We ran r2SCAN+U on cubic SmMn7O12 (samarium manganese oxide) in Im-3, No. 204 and found that its samarium 5d density of states at the Fermi energy per eV per samarium atom is 0.016, its manganese 3d density of states at the Fermi energy per eV per manganese atom is 0.22 and its oxygen 2p density of states at the Fermi energy per eV per oxygen atom is 0.10.

We ran r2SCAN meta-GGA on cubic Ti4Zn2O (titanium zinc oxide) in Fd-3m, No. 227 and found that its titanium 3d density of states at the Fermi energy per eV per titanium atom is 0.78, its zinc 3d density of states at the Fermi energy per eV per zinc atom is 0.018 and its oxygen 2p density of states at the Fermi energy per eV per oxygen atom is 0.040.

We ran r2SCAN meta-GGA on hexagonal Ga3PtRhSc3Ge in P-6, No. 174 and found that its germanium 4p density of states at the Fermi energy per eV per germanium atom is 0.16.

When trigonal Bi2Se (bismuth selenide) in P-3m1, No. 164 is calculated with r2SCAN+rVV10, the bismuth 6s density of states at the Fermi energy per eV per bismuth atom is 0.048, the bismuth 6p density of states at the Fermi energy per eV per bismuth atom is 0.46 and the selenium 4p density of states at the Fermi energy per eV per selenium atom is 0.35.

We ran r2SCAN meta-GGA on triclinic Ru3Rh6Pt2 intermetallic in P-1, No. 2 and found that its ruthenium 4d density of states at the Fermi energy per eV per ruthenium atom is 1.11, its rhodium 4d density of states at the Fermi energy per eV per rhodium atom is 1.04 and its platinum 5d density of states at the Fermi energy per eV per platinum atom is 0.68.

We ran r2SCAN meta-GGA on cubic PtPS in P2_13, No. 198 and found that its platinum 5d density of states at the Fermi energy per eV per platinum atom is 0.39, its phosphorus 3p density of states at the Fermi energy per eV per phosphorus atom is 0.17 and its sulfur 3p density of states at the Fermi energy per eV per sulfur atom is 0.20.

When hexagonal Y3Rh9Sn3P2 (yttrium rhodium tin phosphide) in P-62m, No. 189 is calculated with r2SCAN meta-GGA, the yttrium 4d density of states at the Fermi energy per eV per yttrium atom is 0.35, the rhodium 4d density of states at the Fermi energy per eV per rhodium atom is 0.35, the tin 5s density of states at the Fermi energy per eV per tin atom is 0.085, the tin 5p density of states at the Fermi energy per eV per tin atom is 0.19 and the phosphorus 3p density of states at the Fermi energy per eV per phosphorus atom is 0.23.

When hexagonal AlTa4S8 (aluminum tantalum sulfide) in P6_3/mmc, No. 194 is calculated with r2SCAN meta-GGA, the aluminum 3p density of states at the Fermi energy per eV per aluminum atom is 0.023, the tantalum 5d density of states at the Fermi energy per eV per tantalum atom is 0.60 and the sulfur 3p density of states at the Fermi energy per eV per sulfur atom is 0.072.

When Ba4AlSi3 in Pmm2 is calculated with r2SCAN meta-GGA, the barium 5d density of states at the Fermi energy per eV per barium atom is 0.36, the aluminum 3p density of states at the Fermi energy per eV per aluminum atom is 0.53 and the silicon 3p density of states at the Fermi energy per eV per silicon atom is 0.094.

We ran r2SCAN meta-GGA on hexagonal Zr6AgSb2 (zirconium silver antimonide) in P-62m, No. 189 and found that its zirconium 4d density of states at the Fermi energy per eV per zirconium atom is 0.98, its silver 4d density of states at the Fermi energy per eV per silver atom is 0.13, its antimony 5s density of states at the Fermi energy per eV per antimony atom is 0.007 and its antimony 5p density of states at the Fermi energy per eV per antimony atom is 0.090.

When orthorhombic NbCuZnIn intermetallic in Pmmm, No. 47 is calculated with r2SCAN meta-GGA, the niobium 4d density of states at the Fermi energy per eV per niobium atom is 1.13, the copper 3d density of states at the Fermi energy per eV per copper atom is 0.14, the zinc 3d density of states at the Fermi energy per eV per zinc atom is 0.013, the indium 5s density of states at the Fermi energy per eV per indium atom is 0.004 and the indium 5p density of states at the Fermi energy per eV per indium atom is 0.16.

When rhombohedral Sc4Ru3Ga intermetallic in R-3m, No. 166 is calculated with r2SCAN meta-GGA, the scandium 3d density of states at the Fermi energy per eV per scandium atom is 0.45, the ruthenium 4d density of states at the Fermi energy per eV per ruthenium atom is 0.31, the gallium 4s density of states at the Fermi energy per eV per gallium atom is 0.047 and the gallium 4p density of states at the Fermi energy per eV per gallium atom is 0.35.

When monoclinic CrCeOSe2 in C2/m, No. 12 is calculated with r2SCAN meta-GGA, the cerium 5d density of states at the Fermi energy per eV per cerium atom is 0.025, the cerium 4f density of states at the Fermi energy per eV per cerium atom is 1.96, the chromium 3d density of states at the Fermi energy per eV per chromium atom is 0.13, the oxygen 2p density of states at the Fermi energy per eV per oxygen atom is 0.005 and the selenium 4p density of states at the Fermi energy per eV per selenium atom is 0.039.

When trigonal Zr2Rh3Zn intermetallic in P-3m1, No. 164 is calculated with r2SCAN meta-GGA, the zirconium 4d density of states at the Fermi energy per eV per zirconium atom is 0.64, the rhodium 4d density of states at the Fermi energy per eV per rhodium atom is 0.64 and the zinc 3d density of states at the Fermi energy per eV per zinc atom is 0.006.

When Ca2MgCu4Ga3 in P-4m2 is calculated with r2SCAN meta-GGA, the calcium 3d density of states at the Fermi energy per eV per calcium atom is 0.48, the copper 3d density of states at the Fermi energy per eV per copper atom is 0.11, the gallium 4s density of states at the Fermi energy per eV per gallium atom is 0.048 and the gallium 4p density of states at the Fermi energy per eV per gallium atom is 0.72.

We ran r2SCAN meta-GGA on tetragonal V5Cr4Mn intermetallic in P4/mmm, No. 123 and found that its vanadium 3d density of states at the Fermi energy per eV per vanadium atom is 0.82, its chromium 3d density of states at the Fermi energy per eV per chromium atom is 0.57 and its manganese 3d density of states at the Fermi energy per eV per manganese atom is 0.35.

We ran r2SCAN meta-GGA on cubic SrTl3 intermetallic in Pm-3m, No. 221 and found that its strontium 4d density of states at the Fermi energy per eV per strontium atom is 0.57, its thallium 6s density of states at the Fermi energy per eV per thallium atom is 0.063 and its thallium 6p density of states at the Fermi energy per eV per thallium atom is 0.46.

We ran r2SCAN meta-GGA on tetragonal BaLaGa intermetallic in P4/nmm, No. 129 and found that its barium 5d density of states at the Fermi energy per eV per barium atom is 0.18, its lanthanum 5d density of states at the Fermi energy per eV per lanthanum atom is 0.42, its lanthanum 4f density of states at the Fermi energy per eV per lanthanum atom is 0.036, its gallium 4s density of states at the Fermi energy per eV per gallium atom is 0.003 and its gallium 4p density of states at the Fermi energy per eV per gallium atom is 0.36.

We ran r2SCAN meta-GGA on tetragonal NiRuSn4 intermetallic in I4/mcm, No. 140 and found that its nickel 3d density of states at the Fermi energy per eV per nickel atom is 0.62, its ruthenium 4d density of states at the Fermi energy per eV per ruthenium atom is 0.62, its tin 5s density of states at the Fermi energy per eV per tin atom is 0.048 and its tin 5p density of states at the Fermi energy per eV per tin atom is 0.23.

We ran r2SCAN meta-GGA on rhombohedral YNiCuAl intermetallic in R3m, No. 160 and found that its yttrium 4d density of states at the Fermi energy per eV per yttrium atom is 0.71, its nickel 3d density of states at the Fermi energy per eV per nickel atom is 0.49, its copper 3d density of states at the Fermi energy per eV per copper atom is 0.097 and its aluminum 3p density of states at the Fermi energy per eV per aluminum atom is 0.57.

We ran r2SCAN meta-GGA on hexagonal Zr6FeSi2 (zirconium iron silicide) in P-62m, No. 189 and found that its zirconium 4d density of states at the Fermi energy per eV per zirconium atom is 1.06, its iron 3d density of states at the Fermi energy per eV per iron atom is 0.82 and its silicon 3p density of states at the Fermi energy per eV per silicon atom is 0.18.

When orthorhombic CoZnSb (cobalt zinc antimonide) in Pnma, No. 62 is calculated with r2SCAN meta-GGA, the cobalt 3d density of states at the Fermi energy per eV per cobalt atom is 1.18, the zinc 3d density of states at the Fermi energy per eV per zinc atom is 0.014, the antimony 5s density of states at the Fermi energy per eV per antimony atom is 0.049 and the antimony 5p density of states at the Fermi energy per eV per antimony atom is 0.37.

When rhombohedral Sc2MgAu4Ga intermetallic in R-3m, No. 166 is calculated with r2SCAN meta-GGA, the scandium 3d density of states at the Fermi energy per eV per scandium atom is 0.80, the gold 5d density of states at the Fermi energy per eV per gold atom is 0.076, the gallium 4s density of states at the Fermi energy per eV per gallium atom is 0.036 and the gallium 4p density of states at the Fermi energy per eV per gallium atom is 0.40.

We ran r2SCAN meta-GGA on orthorhombic NiRu2Ga3 intermetallic in Cmmm, No. 65 and found that its nickel 3d density of states at the Fermi energy per eV per nickel atom is 0.20, its ruthenium 4d density of states at the Fermi energy per eV per ruthenium atom is 0.37, its gallium 4s density of states at the Fermi energy per eV per gallium atom is 0.010 and its gallium 4p density of states at the Fermi energy per eV per gallium atom is 0.086.

When Ti5NbBi2 in I4/mmm is calculated with r2SCAN meta-GGA, the titanium 3d density of states at the Fermi energy per eV per titanium atom is 1.14, the niobium 4d density of states at the Fermi energy per eV per niobium atom is 0.54, the bismuth 6s density of states at the Fermi energy per eV per bismuth atom is 0.018 and the bismuth 6p density of states at the Fermi energy per eV per bismuth atom is 0.11.

When monoclinic La3Mg2Co2 intermetallic in C2/m, No. 12 is calculated with r2SCAN meta-GGA, the lanthanum 5d density of states at the Fermi energy per eV per lanthanum atom is 1.05, the lanthanum 4f density of states at the Fermi energy per eV per lanthanum atom is 0.092 and the cobalt 3d density of states at the Fermi energy per eV per cobalt atom is 0.32.

We ran r2SCAN meta-GGA on hexagonal LaPtCu4 intermetallic in P-6m2, No. 187 and found that its lanthanum 5d density of states at the Fermi energy per eV per lanthanum atom is 0.74, its lanthanum 4f density of states at the Fermi energy per eV per lanthanum atom is 0.051, its platinum 5d density of states at the Fermi energy per eV per platinum atom is 0.21 and its copper 3d density of states at the Fermi energy per eV per copper atom is 0.12.

When tetragonal Pr2Bi intermetallic in I4/mmm, No. 139 is calculated with r2SCAN+rVV10, the praseodymium 5d density of states at the Fermi energy per eV per praseodymium atom is 1.08, the bismuth 6s density of states at the Fermi energy per eV per bismuth atom is 0.007 and the bismuth 6p density of states at the Fermi energy per eV per bismuth atom is 0.078.

We ran r2SCAN meta-GGA on AgAu14Ge in Amm2 and found that its silver 4d density of states at the Fermi energy per eV per silver atom is 0.066, its gold 5d density of states at the Fermi energy per eV per gold atom is 0.11, its germanium 4s density of states at the Fermi energy per eV per germanium atom is 0.11 and its germanium 4p density of states at the Fermi energy per eV per germanium atom is 0.73.

When hexagonal TaMoSe4 (tantalum molybdenum selenide) in P-6m2, No. 187 is calculated with r2SCAN+rVV10, the tantalum 5d density of states at the Fermi energy per eV per tantalum atom is 0.96, the molybdenum 4d density of states at the Fermi energy per eV per molybdenum atom is 0.073 and the selenium 4p density of states at the Fermi energy per eV per selenium atom is 0.086.

We ran r2SCAN meta-GGA on hexagonal LaRu3Si2 (lanthanum ruthenium silicide) in P6/mmm, No. 191 and found that its lanthanum 5d density of states at the Fermi energy per eV per lanthanum atom is 0.41, its lanthanum 4f density of states at the Fermi energy per eV per lanthanum atom is 0.039, its ruthenium 4d density of states at the Fermi energy per eV per ruthenium atom is 0.21 and its silicon 3p density of states at the Fermi energy per eV per silicon atom is 0.11.

When monoclinic Y2Ni2Cu3 intermetallic in C2/m, No. 12 is calculated with r2SCAN meta-GGA, the yttrium 4d density of states at the Fermi energy per eV per yttrium atom is 0.69, the nickel 3d density of states at the Fermi energy per eV per nickel atom is 0.46 and the copper 3d density of states at the Fermi energy per eV per copper atom is 0.098.